Simulation summary

PBEsol predicts that iron incorporated on the cobalt sublattice (Fe_{Co}) in CoB [I4_1/amd] (1 of 16 replaced) has a unit-cell parameter a of 2.915 Å, a c-axis lattice parameter of 14.33 Å, an average of the 7 shortest interatomic distances from the doping site of 2.112 Å and a relative variation of the volume per atom of 0.175 %.
r2SCAN predicts that antimony incorporated on the lead sublattice (Sb_{Pb}) in Pb2Sn3HgTe6 [P-1] (1 of 6 replaced) (remark: doubtful: the cells may differ in a second way, such as a distortion that only some of them made, so their differences needn't come from the stated change) has a unit-cell parameter a of 4.498 Å, a b-axis length of 8.981 Å, a c-axis lattice parameter of 10.18 Å, an average of the 6 shortest interatomic distances from the doping site of 3.163 Å and a relative variation of the volume per atom of 0.168 %.